Simulation summary

Within HSE06 hybrid DFT, rhombohedral ScNaS2 [R-3m, No. 166] is found to have a computed VBM–CBM gap of 2.74 eV.
Within PBEsol+DMFT, the (110) surface of CrMoAs2 [Pmc21] (11.6 Å film) is found to have a computed VBM–CBM gap of 0.00 eV.
orthorhombic Zn3Cu2PdScHf2 [Amm2, No. 38] was studied in DFT (PBEsol), where its computed VBM–CBM gap equals 0.00 eV.
Within DFT-LDA, orthorhombic Sn2Pb2Se2STe [Amm2, No. 38] is found to have a computed VBM–CBM gap of 0.25 eV.
A sheet of Ge2PtSe2Te2 [C2/m] (3 layers) was studied in r2SCAN+D3(BJ), where its computed VBM–CBM gap equals 0.39 eV.
monoclinic PtRaBr2Cl4 [C2, No. 5] was studied in r2SCAN meta-GGA, where its computed VBM–CBM gap equals 1.43 eV.
The (010) surface plane of monoclinic Sn4Cu2Ni [C2/m, No. 12] (film thickness 4.1 Å) was studied in DFT (PBEsol), where its computed VBM–CBM gap equals 0.00 eV.
cubic GaAu2Zr [Fm-3m, No. 225] was studied in DFT (PBEsol), where its computed VBM–CBM gap equals 0.00 eV.
The (001) surface of Pd2Ni [I4/mmm] (10.9 Å film) was studied in HSE06 hybrid DFT, where its computed VBM–CBM gap equals 0.00 eV.
The (010) surface plane of orthorhombic SnAg2RaS4 [I222, No. 23] (film thickness 3.6 Å) was studied in HSE06 hybrid DFT, where its computed VBM–CBM gap equals 2.98 eV.
orthorhombic AlCu5Pt6 [Cmmm, No. 65] was studied in HSE06 hybrid DFT, where its computed VBM–CBM gap equals 0.00 eV.
SrYO4 [C2/m] was studied in DFT (PBEsol), where its computed VBM–CBM gap equals 0.00 eV.
The (100) surface plane of orthorhombic MoZrGe [Pnma, No. 62] (film thickness 3.5 Å) was studied in PBEsol+DMFT, where its computed VBM–CBM gap equals 0.00 eV.
Within BEEF-vdW, the (11-20) surface plane of trigonal Zn3HgSTe3 [P3m1, No. 156] (film thickness 4.2 Å) is found to have a computed VBM–CBM gap of 2.27 eV.
orthorhombic LiO2 [Pbca, No. 61] was studied in HSE12s, where its computed VBM–CBM gap equals 2.10 eV.
The (11-20) surface of In3AlAs2Sb2 [P3m1] (8.8 Å film) was studied in HSE06 hybrid DFT, where its computed VBM–CBM gap equals 1.63 eV.
Within HSE06 hybrid DFT, a thin (100)-oriented layer of MoV2Nb8 (around 8 Å in thickness, indices relative to the ordered structure's axes, outermost V exchanged for W) is found to have a computed VBM–CBM gap of 0.00 eV.
BiSb7O14 [P1] was studied in TPSS, where its computed VBM–CBM gap equals 2.64 eV.
Within optB88-vdW, the (100) surface of SiSn [C2] (13.2 Å film, hydrogen-capped) is found to have a computed VBM–CBM gap of 1.19 eV.
Within DFT (PBEsol), the (100) surface of GaAlBAs3 [Imm2] (9.4 Å film) is found to have a computed VBM–CBM gap of 0.00 eV.
Within HSEsol, the (100) surface plane of tetragonal UCs2O4 [I4/mmm, No. 139] (film thickness 10.9 Å) is found to have a computed VBM–CBM gap of 2.98 eV.
orthorhombic Na2RbAs [Pmmn, No. 59] was studied in HSE06 hybrid DFT, where its computed VBM–CBM gap equals 0.58 eV.
Within DFT (PBEsol), the (010) surface plane of monoclinic SbAlTe3 [P2_1/m, No. 11] (film thickness 6.1 Å) is found to have a computed VBM–CBM gap of 0.90 eV.
FePd2S2 [Ibam] was studied in PBEsol+DMFT, where its computed VBM–CBM gap equals 0.00 eV.